First-principles data

Within r2SCAN+rVV10, monoclinic Hf0.5Zr0.5O2, space group P21/c, anion-doped with carbon (3.12% of anion sites) and containing 3.12% compensating oxygen vacancies (cell and ions relaxed to zero stress, single Hf16Zr16C2O60 SQS cell) is found to have an average Z*_Born(Hf) of 5.17 e, an average Z*_Born(Zr) of 5.11 e, an average Z*_Born(O) of -2.62 e and an average Z*_Born(C) of -3.47 e.
vacancy-compensated, anion-doped Pca2₁ HfO2 with C on 1.56% of anion sites and 1.56% of O sites empty (no external stress, supercell composition Hf32CO62) was studied in r2SCAN+rVV10, where its average Z*_Born(Hf) equals 5.18 e, its average Z*_Born(O) equals -2.62 e and its average Z*_Born(C) equals -3.35 e.